Computed values

We ran HSE06 on r²SCAN geometries on an O atom (bonded to 2 In, 1 Ga and 1 Zn; 2.82 Å from the defect) at interstitial H (charge -1; as a hydroxyl; nearest metals In at 2.6 Å, In at 2.7 Å, In at 2.8 Å, Zn at 3.2 Å and In at 3.2 Å) in amorphous InGaZnO_x (In/Ga/Zn molar ratio 4/1/1) (remark: such values missed their lab check; a learned potential made the glass; it may ionize in a larger cell; metals trap two of the electrons, and in HSE06 such forms are almost never as stable as charge +1) and found that its ¹⁷O quadrupole coupling C_Q (eQV_zz/h) is 2.78 MHz.
When an ordered monolayer of the carboxylic acid C8H8O2 (R-COOH → RCOO* + ½ H2, R = benzyl) on clean Ag(111) single-crystal surface (coverage 3.97 molecules nm⁻², 2 per surface cell) is calculated with optB88-vdW on rev-vdW-DF2 geometries (remark: not checked against measurements; noisy by about 0.05 eV), the work function of the unfunctionalized surface is 4.80 eV.
We ran DD-PBE0 on HSE06 geometries on Al incorporated on the Ga sublattice adjacent to Li incorporated on the Ga sublattice in wurtzite gallium mononitride (P6₃mc, no. 186) (charge -1, spin 1/2, about C1 symmetry, nucleus: Ga with 4 N at 1.93 to 1.97 Å, 1.94 Å from the atom with the most spin) (remark: the isotropic part lacks core polarization) and found that its Fermi contact term for ⁶⁹Ga is -88.9 MHz and its axial hyperfine coupling constant b of ⁶⁹Ga (with A∥ = a + 2b) is -0.57 MHz.
We ran r²SCAN+rVV10 on r²SCAN geometries on Sn_i in a-SiCN:H ([H] = 21 at.%) (net charge +4, Fermi energy at midgap, cell average over ground-state sites) (remark: not checked against measurements; the glass is a bond-switching model; charge or spin leaves the guest in some cells; the guest binds to a flaw of the glass in some cells) and found that its solution energy with respect to elemental bulk Sn is 5.18 eV and its E_sol vs. isolated Sn atom is 1.79 eV.
We ran TASK on B on Si's site with added H near the interface of pseudomorphic Si0.75Ge0.25 on Si(001) (7.5 Å deep in Si, measured from interface 1) (remark: one site in one model; a metastable level in HSE06; the passivant doesn't stay bonded at the defect; the same calculation in HSE06 missed its lab check) and found that its ε(-1/-2) − E_VBM, Si₀.₇₅Ge₀.₂₅ is 0.35 eV.
When a lattice Hf atom given an initial recoil energy in hafnium(IV) oxide (baddeleyite-type P2_1/c (a < b < c, β = 99°), 7-fold coordinated by O, 192 atoms, T = 0 K, PKA direction [0.39 -0.19 -1], 57° from the direction toward a bonded neighbour, passing 1.2 Å from the O atom 3.5 Å ahead) is calculated with r²SCAN molecular dynamics, the maximum excursion d_max of the primary knock-on atom (PKA) following a recoil of 11.9 eV is 2.24 Å, the maximum excursion d_max of the primary knock-on atom (PKA) following a recoil of 14.3 eV is 2.36 Å, the maximum excursion d_max of the primary knock-on atom (PKA) following a recoil of 17.2 eV is 2.51 Å, the maximum excursion d_max of the primary knock-on atom (PKA) following a recoil of 20.6 eV is 2.67 Å, the maximum excursion d_max of the primary knock-on atom (PKA) following a recoil of 24.8 eV is 2.87 Å and the maximum excursion d_max of the primary knock-on atom (PKA) following a recoil of 29.7 eV is 3.12 Å.
We ran r2SCAN on an extra Cs atom in porous organosilicate glass (SiCOH) with two methyl groups to three Si (charge +1, mean over cells) (remark: not checked against measurements; the glass is a bond-switching model; a saddle is unconfirmed) and found that its E_m for migration 10 Å away from the lowest-energy site is 0.58 eV.
When N on P's site next to S on P's site in zinc-blende InP (F-43m) (charge +1, Cs symmetry, local vibrational mode: the 2nd highest of 3) is calculated with PBEsol at r²SCAN's lattice, the harmonic frequency calculated in the 64-atom host supercell with one k-point is 420 1/cm.
We ran transition-state theory on rev-vdW-DF2//r²SCAN+rVV10 on the reaction CH3* + H* → CH4(g) (recombinative desorption) at two top atoms that face each other across a trough (In-CH3 and Sb-H) on otherwise clean InSb(110) (1.80 nm² cell) (remark: r2SCAN+rVV10 missed its lab check on barriers) and found that its log10 of the rate constant in s⁻¹ at 300 °C is 5.4, its log10 of the rate constant in s⁻¹ at 400 °C is 6.4 and its log10 of the rate constant in s⁻¹ at 500 °C is 7.1.
When an individual H atom on the (110) surface of Nb is calculated with transition-state theory on r²SCAN+rVV10 (remark: this method missed its lab check on barriers), the hop frequency per pathway in the easiest direction at 25 °C is 1.4e+08 s⁻¹, the hop frequency per pathway in the easiest direction at 100 °C is 1.5e+09 s⁻¹, the hop frequency per pathway in the easiest direction at 250 °C is 2.2e+10 s⁻¹ and the hop frequency per pathway in the easiest direction at 400 °C is 9.7e+10 s⁻¹.
When an O atom (bonded to 3 Ga at 1.89 to 1.92 Å) in amorphous InGaZnO_x (In/Ga/Zn molar ratio 1/2/1) (defect-free, melt-quenched sample 5) is calculated with LAK on r²SCAN geometries (remark: such values missed their lab check; a learned potential made the glass), the ¹⁷O quadrupole coupling C_Q (eQV_zz/h) is 5.35 MHz.
We ran ωB97M-V/C-PCM//B3LYP-D4 on aqueous Si–N bond cleavage in Si(NH₂)₂(OH)-N(SiH₃)₂ (Si3N4 cluster model) by H2O with the assistance of NH₃ (extra explicit waters: 3, etchant: 1 M, mechanism: associative) (remark: this method missed its lab check; the change with temperature is unreliable; probably overstates the barrier, as another protonated group would leave first; ωB97M-V's Si-N barriers are far below those from measured etch rates) and found that its log10 of the pseudo-first-order Eyring rate constant per bond in s⁻¹ at 80 °C and 1 mol/L etchant is -0.4.
When Zn incorporated on the Al sublattice adjacent to a vacant Al site in w-aluminium nitride (global-minimum configuration found for each charge state) is calculated with HSE06 (remark: the spin is unsure; its two charges lie on unlike sites or axes; not checked against measurements), the (1-/0) defect level above the top of the valence band is 1.52 eV, the pressure dependence of the (0/-1) level above E_V, d(E_T − E_V)/dP is -11 meV/GPa and the ∂(E_CBM − ε(0/-1))/∂P is 55 meV/GPa.
When [Zr(OH)₄(H₂O)₂](aq) + C₃H₇NO₃ ⇌ [Zr(C₃H₆NO₃)(OH)₃(H₂O)](aq) + 2 H₂O (ligand, in any protonation state: L-serinate) is calculated with LC-ωPBE-D3(BJ)/SMD//B3LYP-D4 with no outer waters (remark: not checked against measurements, and ωB97M-V/SMD's mean absolute error on binding constants is 9.3 log units), the log10 equilibrium constant (25 °C) is 7.4.
When Br incorporated on the As sublattice in InAl₃As₄ (P-43m, no. 215) (ordered structure, atoms exchanged with the bulk elements) is calculated with HSE06 (remark: not checked against measurements), the formation energy with the Fermi level at midgap is 1.33 eV, the stable charge state q at midgap E_F is 2 e, the ΔE_f(q = +2) with the Fermi energy at the VBM is -0.82 eV and the ΔE_f(q = 0) with the Fermi energy at the VBM is 2.17 eV.
When GaN (P63mc) with Y on 6.25% of the Ga sites (2.7×10²¹ cm⁻³) (periodic array of neutral dopants, at the undoped r2SCAN lattice, no spin-orbit coupling) is calculated with TASK on r²SCAN geometries (remark: not checked against measurements), the impurity scattering potential for electrons (rms matrix element times cell volume) at q = 0.61 Å⁻¹ and 1.21 eV from the conduction band edge is 42 eV Å³.
We ran RPBE//r²SCAN+rVV10 on the reaction O-MoF5* + H2O → O-MoF4(OH)* + HF (co-reactant's ligand exchange; following O-H* + MoF6 → O-MoF5* + HF; the grafted Mo is bonded to one O and one OH of the surface) on amorphous InGaZnO₄ surface bearing 6.9 OH groups per nm² (slab model with a 1.16 nm² lateral cell) (remark: not checked against measurements; one patch of a glass that a learned potential made) and found that its adsorption energy before reaction (negative if bound) is -0.16 eV, its overall reaction energy, from separated reactants to separated products is -0.16 eV, its energy change from the separated reactants to the separated products, at the energetically preferred site found is 0.01 eV, its E(adsorbed products) − E(separated reactants), before desorption is -0.69 eV and its energy cost of desorbing the gaseous product from the surface is 0.54 eV.
When a Pd interstitial defect in orthorhombic diantimony triselenide is calculated with r²SCAN+rVV10, the shortest Pd–Sb bond length, q = +4 is 2.55 Å, the shortest Pd–Se bond length, q = +2 is 2.50 Å, the shortest Pd–Se bond length, q = 0 is 2.45 Å and the shortest Pd–Se bond length, q = -2 is 2.54 Å.
We ran CCSD(T)//ωB97X-D3(BJ) on the reaction Zr(GeH₃)Cl₃(g) + e⁻ → Zr(GeH₃)Cl₂(g) + Cl⁻(g) (remark: not checked against measurements) and found that its E_th (thermochemical, 0 K) is 1.58 eV.
When ZnO:Na,In (8.33 and 8.33 cat%, respectively), layered hexagonal structure with the layers fixed flat (zero external stress, random alloy modelled by one Zn₄₀Na₄In₄O₄₈ SQS) is calculated with PBEsol (remark: not checked against measurements), the energy relative to the wurtzite phase is 76.3 meV per formula unit.
We ran harmonic transition-state theory on RPBE//rev-vdW-DF2 on SiI₃* dissociation to SiI₂* + I* on the Ti₅Si₃(0001) surface exposing both Si and Ti (remark: the program warned about an electronic state; the barrier may be far too high, as the path may not begin at the reactant's lowest pose; no saddle, as the path falls straight to the products; further bonds break past the saddle) and found that its log₁₀ of the forward rate constant k_f (s⁻¹) at 200 °C is 9.4, its log₁₀ of the forward rate constant k_f (s⁻¹) at 300 °C is 10.1, its log₁₀ of the forward rate constant k_f (s⁻¹) at 400 °C is 10.5 and its log10(k_rev/s⁻¹) at 300 °C, per site at unit coverages is -1.9.
We ran HSE06 ΔSCF on r²SCAN+rVV10 geometries on a surface N atom (bonded to H and Si, and to B of the adsorbate; donating an H bond to N; level with the adsorbate-free surface's top heavy atom) beside the adsorbed product of the step N-BCl2* + N2H4 → N-BCl(NHNH2)* + HCl (earlier: BCl3 binds at N-H and loses Cl as HCl) on (0001) surface of β-Si₃N₄ with NH₂ and NH coverages of 6.0 and 6.0 nm⁻² (adsorbed at an areal density of 0.67/nm²) (remark: its lab check passed, but had no case like this; the product may have lower forms) and found that its N 1s core-level binding energy (CLBE, from the surface's pre-adsorption vacuum level, aligned to one measured peak) is 401.59 eV and its N 1s binding energy shift relative to the substrate peak is 1.15 eV.
We ran LAK on r²SCAN geometries on a Zn atom (neighbours O at 1.97, 1.98 and 2.00 Å; H at 1.68 Å; nearest metal Ga at 3.12 Å; 1.68 Å from the defect) at an O vacancy holding one H (charge +1; as H on metal; the missing O was bonded to 1 Ga and 3 Zn; nearest metals Zn at 1.7 Å, Zn at 2.1 Å, Zn at 2.2 Å, Ga at 3.0 Å and Zn at 3.4 Å) in amorphous ternary oxide containing gallium and zinc in a mole ratio of 1 to 5 (remark: such values missed their lab check; a learned potential made the glass) and found that its ⁶⁷Zn quadrupolar coupling constant C_Q is -3.9 MHz and its quadrupolar asymmetry parameter η_Q is 0.65.
When a Fe monomer at a close-packed step on V(110) is calculated with RPBE (remark: the same calculation in r2SCAN+rVV10 missed its lab check on metal adatoms; the adatom is metastable, as it's lower once it enters or rearranges the surface; the program warned about an electronic state; functionals disagree on its spin), the adatom adsorption energy at the lower step edge, referenced to the isolated atom (negative if bound) is -4.338 eV.
When Cd on Si's site at the Frank partial of interstitial type in Si (Fd-3m) (Burgers vector 1/3⟨111⟩, line along ⟨110⟩, fault plane (111), core structure: 5/7 ring, with every atom fourfold, one defect per 15.4 Å of line) is calculated with dielectric-dependent r²SCAN hybrid on r²SCAN geometries (remark: the same calculation in r2SCAN missed its lab check), the E_b to the dislocation (E_b > 0 attractive), E_F at midgap, q_core = 0, q_bulk = -1 is 2.40 eV.
When CCHCHCC adsorbed on Al/Co-terminated CoAl(110) precovered with 13.2 Al per nm² (0.91 nm² cell) is calculated with rev-vdW-DF2 (remark: this method missed its lab check on clean surfaces), the energy of formation from CH₄(g) and H₂(g) is 6.70 eV.
We ran HSE06 on N substituting for Si, plus added H, near the SiO₂/Si(001) interface in structural model 3 (7.3 Å deep in Si, measured from interface 1) (remark: one site in one model; the passivant doesn't stay bonded at the defect; not checked against measurements) and found that its reaction energy ΔE for passivation with a reservoir of H₂ molecules (Fermi level in the middle of the silicon band gap, negative when exothermic) is -0.67 eV.
We ran r2SCAN on aluminium arsenide (F-43m, no. 216) (shear plane (111), shear direction [-1-12], remaining stresses zero) and found that its volume strain ε_V under 1.4% applied shear strain is 0.0 %, its volume strain ε_V under 3.5% applied shear strain is 0.0 %, its volume strain ε_V under 7% applied shear strain is -0.1 %, its volume strain ε_V under 10.5% applied shear strain is -0.2 %, its volume strain ε_V under 14% applied shear strain is -0.4 % and its volume strain ε_V under 17.5% applied shear strain is -0.6 %.
When an O atom (bonded to 3 In and 1 Ga; 2.55 Å from the defect) at interstitial H (charge -1; as H on metal; nearest metals In at 1.8 Å, In at 2.1 Å, In at 2.3 Å, In at 2.8 Å and In at 3.5 Å) in amorphous ternary oxide containing indium and gallium in a mole ratio of 3 to 1 is calculated with r2SCAN (remark: not checked against measurements; a learned potential made the glass; usually not the lowest form at this charge; without the cell's charged background, about 0.2 eV higher per unit of positive charge; with the core hole its sign may differ), the initial-state O 1s binding energy relative to the average for oxygen in the defect-free film is 0.04 eV and the initial-state O 1s core-level shift (CLS) from the same atom's binding energy in the pristine structure is -0.14 eV.
We ran transition-state theory on rev-vdW-DF2//r²SCAN+rVV10 on the reaction AsH2C(CH3)3(g) → AsHC(CH3)3* + H* (dissociative adsorption; AsHC(CH3)3 goes to the Ge rest atom and H to the Ge adatom) at an adatom and the nearest rest atom (bare Ge and bare Ge) on clean Ge(111)-2×2 with adatoms (1.66 nm² cell) (remark: r2SCAN+rVV10 missed its lab check on barriers) and found that its log10[k(300 °C)/s⁻¹], starting from the adsorbed state is 11.9, its log10[k(400 °C)/s⁻¹], starting from the adsorbed state is 12.0 and its log10[k(500 °C)/s⁻¹], starting from the adsorbed state is 12.0.
We ran r²SCAN molecular dynamics on the recoil ejection of MoBr from the surface of initially bare Mo(110), then modified (added Br: 7.2 per nm²) (kick along the outward normal to the group MoBr as a whole with ligands that it shared with its neighbours, which has 10 Mo-Mo, 1 Mo-Br and 2 Br-Mo bonds to the surface and whose Mo lies 2.07 Å below the highest atom, 0.84 nm² cell at 0 K, one trajectory after a recoil of 11.04 eV) and found that its maximum substrate atom displacement at the moment of MoBr escape is 2.78 Å.
We ran r²SCAN-D4//ωB97X-D3(BJ) on the gas-phase ion-pair formation e⁻ + AsH2(NiPr2) → AsH2⁻ + NiPr2⁺ (rearranged) + e⁻ (remark: not checked against measurements) and found that its E_th (thermochemical, 0 K) is 5.48 eV.